r2SCAN predicts that the (111) surface of HfGa7Sb8 in F-43m (remark: on the second side of (111), C next to Ga, H to Ga and Sb) has a barrier to splitting gaseous CH4 in r2SCAN of 1.89 eV and a transition-state energy for splitting CH4 in r2SCAN of 1.89 eV. r2SCAN predicts that a (11-20)-oriented surface of AlBeSm3O7 in P6_3 (remark: on (11−20), C next to Sm, H to O and Sm) has a barrier to splitting gaseous CH4 in r2SCAN of 0.63 eV, a barrier to splitting adsorbed CH4 in r2SCAN of 0.94 eV and a transition-state energy for splitting CH4 in r2SCAN of 0.63 eV. r2SCAN predicts that a (010)-oriented surface of NiScY2 in Pnma (remark: on (010), next to Y) has a barrier to splitting gaseous CH4 in r2SCAN of 0.43 eV, a barrier to splitting adsorbed CH4 in r2SCAN of 0.59 eV and a transition-state energy for splitting CH4 in r2SCAN of 0.43 eV. r2SCAN gives a (110)-oriented surface of Pd5Te in C2/m (remark: on (110), next to Pd) a barrier to splitting gaseous CH4 in r2SCAN of 0.74 eV, a barrier to splitting adsorbed CH4 in r2SCAN of 0.87 eV, a transition-state energy for splitting CH4 in r2SCAN of 0.74 eV and an energy of CH4's fragments side by side in r2SCAN of 0.28 eV. r2SCAN predicts that a (10-12)-oriented surface of BeAcGe in P6_3/mmc (remark: on (10−12), C next to Ac, H to Ac and Be) has a barrier to splitting gaseous CH4 in r2SCAN of 0.56 eV, a barrier to splitting adsorbed CH4 in r2SCAN of 0.81 eV, a transition-state energy for splitting CH4 in r2SCAN of 0.56 eV and an energy of CH4's fragments side by side in r2SCAN of -0.34 eV. r2SCAN gives the (110) surface of ScIrTe in F-43m (remark: on (110), next to Ir) a barrier to splitting gaseous CH4 in r2SCAN of 0.58 eV, a barrier to splitting adsorbed CH4 in r2SCAN of 0.79 eV and a transition-state energy for splitting CH4 in r2SCAN of 0.58 eV. r2SCAN gives a (001)-oriented surface of Zn5HgNb2 in P4/mmm (remark: on the NbHg side of (001), next to Nb) a barrier to splitting gaseous CH4 in r2SCAN of 0.48 eV, a barrier to splitting adsorbed CH4 in r2SCAN of 0.67 eV, a transition-state energy for splitting CH4 in r2SCAN of 0.48 eV and an energy of CH4's fragments side by side in r2SCAN of -0.13 eV. r2SCAN predicts that the (112) surface of Sr5Ge3 in I4/mcm (remark: on (112), C next to Sr, H to Ge and Sr) has a barrier to splitting gaseous CH4 in r2SCAN of 0.72 eV, a barrier to splitting adsorbed CH4 in r2SCAN of 0.88 eV, a transition-state energy for splitting CH4 in r2SCAN of 0.72 eV and an energy of CH4's fragments side by side in r2SCAN of -0.11 eV.